Simulation summary

Calculations on a freestanding sheet of SnSSe with PBE0@PBE (remark: doubtful) yield an E_vac − E_CBM of 5.22 eV.
Calculations on a freestanding sheet of CdNi2Cl6 (fixed MnNi2Cl6 cell) with HSE06 hybrid DFT yield an E_vac − E_CBM of 3.85 eV.
Calculations on a freestanding sheet of BiSbSe3 with DFT (PBE) (remark: doubtful) yield an E_vac − E_CBM of 5.23 eV.
Calculations on a freestanding sheet of ScGe2SbSe5 with DFT (PBEsol) (remark: doubtful) yield an E_vac − E_CBM of 4.17 eV.
Calculations on a freestanding sheet of ZrSnS4 with HSEsol yield an E_vac − E_CBM of 6.23 eV.
Calculations on a freestanding sheet of MoSe2 (+2% in-plane biaxial strain) with revPBE yield an E_vac − E_CBM of 4.11 eV.
Calculations on a freestanding sheet of CdBi2Se4 (fixed PbBi2Se4 cell) with revPBE+D3 yield an E_vac − E_CBM of 5.15 eV.
Calculations on a freestanding sheet of CdHgBr4 with HSE06@PBE yield an E_vac − E_CBM of 4.61 eV.